DFT results

- gas-phase reaction GaEt3 → GaEt2 + Et: a collision-limit estimate on ωB97M-V//PBE0-D3(BJ) (remark: not checked against measurements) log10 of an upper bound on the high-pressure rate constant in s⁻¹ (200 °C) -12.4, log10 of an upper bound on the high-pressure rate constant in s⁻¹ (300 °C) -6.7, log10 of an upper bound on the high-pressure rate constant in s⁻¹ (400 °C) -2.7
- HfO2 (polar orthorhombic Pca2₁) doped with Sr on 3.12% of the cation sublattice and charge-balanced by vacancies on 1.56% of O sites, on a (111) polar-phase template at 0% epitaxial strain, in its own energetically favored orientation, one Hf31SrO63 quasirandom configuration: r2SCAN+rVV10 effective coordination number of Sr 6.3, mean bond length of Sr 2.434 Å, effective coordination number of Hf 6.7, mean bond length of Hf 2.128 Å, effective coordination number of O 3.4, mean bond length of O 2.129 Å
- amorphous Si3N4 surface with 4.3 NH2 nm⁻² and 4.3 NH nm⁻², bis(cyclopentadienyl)ruthenium adsorbed on a full inhibitor layer of acetylacetone (enol) (bound by Hacac + NH2* → C5H7O2* + NH3; 3.4 per nm²), 1.16 nm² periodic slab model: transition-state theory on r2SCAN+rVV10 (remark: not checked against measurements; one patch of a glass that a learned potential made; the slab has a lower form; with estimated vibrations) Arrhenius activation energy of molecular desorption (250 °C) 0.52 eV, log10 of the prefactor of molecular desorption in s⁻¹ (250 °C) 16.3, log10 of the rate constant of molecular desorption in s⁻¹ (150 °C) 10.0, log10 of the rate constant of molecular desorption in s⁻¹ (250 °C) 11.3, log10 of the rate constant of molecular desorption in s⁻¹ (350 °C) 12.1
- [Rh(OH)2(H2O)4]⁺ cation in water, octahedral, S = 0: ωB97M-V/SMD//B3LYP-D4 with 12 explicit outer waters mean total intrinsic atomic orbital charge on the outer waters 0.26 e
- gaseous Mn(CO)3, name: tricarbonylmanganese: binary-encounter-Bethe (BEB) theory on Hartree-Fock orbitals with an ωB97M-V threshold (remark: not checked against measurements; Hartree-Fock's electronic state may differ from DFT's) electron-impact ionization rate coefficient (Maxwellian electrons, kT = 2 eV) 6.9e-16 m³/s, electron-impact ionization rate coefficient (Maxwellian electrons, kT = 3 eV) 3.3e-15 m³/s, electron-impact ionization rate coefficient (Maxwellian electrons, kT = 5 eV) 1.5e-14 m³/s, electron-impact ionization rate coefficient (Maxwellian electrons, kT = 10 eV) 6.7e-14 m³/s
- P at the coincidence interface of Ir(111) with β-Si3N4(0001), one solute atom per 1.60 nm², matched at 25:3 surface cells, rotated by 30°, Si3N4 strained by 3.2% and 3.2%: r2SCAN meta-GGA (remark: not checked against measurements; an idealized interface, with no sites tried inside the Si3N4) segregation energy from a substitutional site in bulk Ir (negative if bound) (most stable site) -2.28 eV
- 4H-carborundum, iron on the silicon site (Fe_Si), 4H polytype, charge 0, spin 2, on the hexagonal site of Si, about Cs symmetry, nucleus: Si with 4 C at 1.87 to 1.89 Å, 3.1 Å from the atom with the most spin, mean of 4 alike: r2SCAN on HSE06 geometries net spin on the atom (in its Voronoi cell) 0.023 electrons
- encounter complex in the gas-phase protolytic reaction of WO2Cl2 with N2H4 yielding WO2(NH2NH)Cl and HCl, S = 0: r2SCAN-D4//ωB97X-D3(BJ) (remark: not checked against measurements) enthalpy at 298 K relative to the separated reactants -100.7 kJ/mol
- bare TiN(100) surface, reaction [C2H3O2]* + Ru(chd)(CO)3 → [C2H3O2]Ru(chd)(CO)2* + CO (Ru(chd)(CO)3 = tricarbonyl(1,3-cyclohexadiene)ruthenium) at a full inhibitor layer of acetic acid (bound by AcOH → C2H3O2* + ½ H2; 5.6 per nm²), 1.78 nm² periodic slab model: rev-vdW-DF2//r2SCAN+rVV10 (remark: not checked against measurements; from a constrained structure, not a true saddle; its electronic state is in doubt) activation barrier (from the adsorbed state) 4.28 eV
- wurtzite aluminium nitride, nitrogen-site vacancy (V_N), charge -2, spin 1/2, about Cs symmetry, nucleus: Al with 3 N at 1.95 to 1.96 Å, 2.69 Å from the atom with the most spin, mean of 2 alike: DD-PBE0 on HSE06 geometries net spin on the atom (in its Voronoi cell) 0.169 electrons
- Si(111):H with one H bonded to each outermost Si, reaction Si-H* + Hf(NEtMe)4 → Si-Hf(NEtMe)3* + HNEtMe (ligand exchange on a hydrogen-ended surface), 1.15 nm² simulation cell: rev-vdW-DF2//r2SCAN+rVV10 (remark: not checked against measurements) overall barrier (largest rise from any state to a later one, desorption included) 0.74 eV
- bare Mo(110), reaction [O]* + Mo(CO)6 → [O]Mo(CO)5* + CO at a full inhibitor layer of butanoic acid (bound by nPrCOOH → C4H7O* + O* + ½ H2; 3.9 per nm²), less one molecule per cell,, 1.54 nm² cell, gas at 10 Pa: transition-state theory on optB88-vdW//r2SCAN+rVV10 (remark: not checked against measurements; from a constrained structure, not a true saddle; with estimated vibrations) log10 of the rate constant of the reaction from the adsorbed state in s⁻¹ (250 °C) 3.8
- on Rh(111), the step Rh(cyclo-CCHCHCHCH)(C2H4)2(a) → Rh(C2H4)2(a) + cyclo-CCHCHCHCH(a): RPBE//rev-vdW-DF2 (remark: the saddle has no imaginary mode on a rigid slab; the top lies below the separated reactants or products) activation barrier from the adsorbed reactant 0.37 eV
- H2O2(ads) → OOH(ads) + H(ads) on the W(110) surface: harmonic transition-state theory on optB88-vdW//rev-vdW-DF2 (remark: the same calculation in rev-vdW-DF2 missed its lab check on barriers; probably too high; only an estimate, as no saddle converged; a reactant or product has no intact minimum) log10 of the backward rate constant in s⁻¹ (300 °C, per site at unit coverages) 10.9
- Ti/C co-substituted wurtzite AlN (2.08% of cation sites Ti, 2.08% of anion sites C), zero pressure, one Al47TiCN47 SQS: r2SCAN+rVV10 (remark: not checked against measurements) lattice constant a 3.113 Å, lattice constant c 4.972 Å
- Ti_Ta defect 1.3 Å beneath the Al-terminated (110) surface of Al3Ta: r2SCAN+rVV10 on rescaled rev-vdW-DF2 geometries (remark: the same calculation in rev-vdW-DF2 missed its lab check on pure metals) substitution energy (Ti taken from solid Ti, Ta returned to solid Ta) -0.36 eV, segregation energy (from the like site 4.0 Å deep, negative if this site is favored) -0.11 eV
- zinc-blende InP [F-43m], Mn on In's site, charge -1, 5 unpaired electrons, no free-carrier scattering: r2SCAN + T-matrix and Boltzmann transport (remark: this method missed its lab check on dopants that give free carriers; the defect's scattering is probably a little low; leaves out scattering by the defect's spin or reorientation; the change in the bonds probably reaches beyond the atoms calculated) threshold defect concentration (lowering the lattice thermal conductivity at 300 K by 10%) 1e+19 cm⁻³, threshold defect concentration (lowering the lattice thermal conductivity at 300 K by 50%) 1.5e+20 cm⁻³
- low-density amorphous InGaZnO4 (5.53 g/cm³), O atom (bonded to 3 In and 1 Zn; 3.69 Å from the defect) at interstitial H (charge -1; as a hydroxyl; nearest metals In at 2.6 Å, In at 2.7 Å, In at 2.9 Å, Ga at 3.1 Å and In at 3.3 Å): r2SCAN meta-GGA (remark: not checked against measurements; a learned potential made the glass; metals trap two of the electrons, and in HSE06 such forms are almost never as stable as charge +1; without the cell's charged background, about 0.2 eV higher per unit of positive charge; with the core hole its sign may differ) initial-state O 1s binding-energy shift (relative to its element's mean in the defect-free film) -0.12 eV, initial-state O 1s binding-energy shift (relative to the same atom without the defect) -0.06 eV
- a-C:H network whose H atomic fraction is 36% (represented by C96H54), one Cl2 molecule, energetically preferred site in one glass model, centered 1.14 Å from the nearest atom of the unperturbed network, closest approach Cl–H at 2.44 Å, guest at rest: r2SCAN+rVV10 (remark: the glass is a bond-switching model; for the intact gas, which may also react with the glass) harmonic wavenumber of the guest with the glass held still (highest mode) 420 cm-1, harmonic wavenumber of the guest with the glass held still (2nd highest mode) 280 cm-1, harmonic wavenumber of the guest with the glass held still (3rd highest mode) 210 cm-1, harmonic wavenumber of the guest with the glass held still (4th highest mode) 170 cm-1, harmonic wavenumber of the guest with the glass held still (5th highest mode) 130 cm-1, harmonic wavenumber of the guest with the glass held still (6th highest mode) 100 cm-1
- TaCl5 + Si2H6 → TaHCl4 + SiH3SiH2Cl (gas-phase ligand exchange): PW6B95-D3(BJ)//ωB97X-D3(BJ) (remark: not checked against measurements) activation enthalpy at 298 K (from separated reactants, singlet path) 67.7 kJ/mol
- isolated system of one neutral silicon atom and one neutral cesium atom, lowest state found, a positive value means Cs is the positive end of the dipole: scalar-relativistic r2SCAN dipole moment (2 Å apart) 6.00 D, dipole moment (2.2 Å apart) 6.44 D, dipole moment (2.4 Å apart) 5.44 D, dipole moment (2.6 Å apart) 6.82 D, dipole moment (2.8 Å apart) 7.96 D
- aluminium [No. 225], under (111)[1-10] shear, all other stress components relaxed: RPBE (remark: not checked against measurements; in r2SCAN an instability sets in before the peak) engineering shear strain at the peak stress 19.6 %
- clean (10-10)-oriented GaN surface, reaction In (adatom) + Ga (top layer) → In (top layer) + Ga (adatom) (an adatom's exchange into the top layer), 1.32 nm² simulation cell: r2SCAN+rVV10 lower bound on the transition state's imaginary frequency 70 cm-1
- amorphous oxide with a metal composition of In:Ga:Zn = 10:1:1, In atom (bonded to 6 O at 2.09 to 2.26 Å), undefected host, quenched structure no. 2: LAK on r2SCAN geometries (remark: such values missed their lab check, which had only other elements; a learned potential made the glass) quadrupole coupling C_Q of ¹¹⁵In 192 MHz
- gas-phase dissociative electron attachment e⁻ + SiF(NHMe) → SiF + NHMe⁻: r2SCAN-D4//ωB97X-D3(BJ) (remark: not checked against measurements) thermochemical threshold energy at 0 K 3.96 eV
- hexagonal gallium mononitride, magnesium–hydrogen defect pair (Mg_Ga–H_i), charge 0, Cs symmetry, local vibrational mode: the highest of 4, mainly a stretch of N-H: r2SCAN meta-GGA harmonic wavenumber 3315 cm-1, harmonic wavenumber (D in place of the defect's H) 2420 cm-1, harmonic wavenumber (¹⁵N in place of ¹⁴N at an N 1.03 Å from the defect's H) 3307 cm-1
- α-quartz SiO2 [P3221], interstitial Pt, net spin 0 μB at charge 0 and 1 μB at charge -1: HSE06 + one-dimensional multiphonon theory (remark: one charge is never the lowest (negative U); one vibration describes it poorly; near or past the s-wave limit, so it only shows fast capture; such values missed their lab check badly, and real capture can be far faster) direct multiphonon capture cross-section at 300 K (electron capture at charge 0) 5.5e-15 cm², direct multiphonon capture cross-section at 150 K (electron capture at charge 0) 1.8e-15 cm², direct multiphonon capture cross-section at 450 K (electron capture at charge 0) 8.3e-15 cm², direct multiphonon capture coefficient at 300 K (electron capture at charge 0) 9.2e-08 cm³/s, activation energy of the capture cross-section near 300 K (electron capture at charge 0) 0.03 eV
- CCHNHC(ads) on Ni(111): optB88-vdW//rev-vdW-DF2 (remark: the same calculation in rev-vdW-DF2 missed its lab check) formation energy (against CH4(g), NH3(g) and H2(g)) 4.14 eV
- disordered RuO2 layer on Ru(0001), with 3.8 OH per nm² (a model of ruthenium's native oxide), reaction MoOCl4 → MoCl4* + O*, 1.57 nm² cell: r2SCAN+rVV10 (remark: one patch of a glass that a learned potential made; the reference surface relaxed to a lower form; the surface rearranged as it relaxed) Bader charge of the reacting Ru atom at the transition state 1.52 e, Bader charge of the reacting Mo atom at the transition state 2.22 e, Bader charge of the reacting O atom at the transition state -0.78 e
- amorphous oxide with a metal composition of In:Ga:Zn = 2:1:3, O atom (bonded to 2 In and 2 Zn at 1.98 to 2.21 Å), undefected host, quenched structure no. 1: r2SCAN meta-GGA (remark: such values missed their lab check; a learned potential made the glass) quadrupole coupling C_Q of ¹⁷O 2.18 MHz, field-gradient asymmetry η 0.52
- vacuum-separated HfO2 (101) slab containing 8 cation planes and constructed from the non-centrosymmetric orthorhombic structure (space group Pca2_1), polar axis along c, 3 NH3 adsorbed on each surface per 36 Å² cell: LDA on r2SCAN+rVV10 geometries (remark: not checked against measurements) energy of the crystal that it was cut from relative to the bulk monoclinic (P21/c) phase 48.6 meV per cation
- HF adsorbed on bare NiAl(110), coverage 1.08 per nm², intact: rev-vdW-DF2 (remark: the same calculation in r2SCAN+rVV10 missed its lab check) adsorption energy (negative if bound) -0.23 eV